First-principles data

Within LDA, Ga2BSbP2 in P1 is found to have a ΔE_mix vs. Cc Ga2BP3 and Cc Ga2BSb3 of 58.46 meV/atom.